AcSCl in F-43m, no. 216, biaxially strained by +1% in the (111) plane / HSE06 (remark: without LO-TO splitting) / highest Γ-point phonon frequency: 219 cm^-1
ZrSiO4 in I41/amd, +1% biaxial strain in the (110) plane / HSE06 / theoretical smallest valence-to-conduction band gap at the same k-point: 6.737 eV
ThCaRb2O4 in P2/m, no. 10, biaxially strained by +2.4% in the (010) plane / MS1 / theoretical smallest valence-to-conduction band gap at the same k-point: 3.595 eV
SnSrF6 in P312, no. 149 / rev-vdW-DF2 / formation energy per atom: -3.01 eV/atom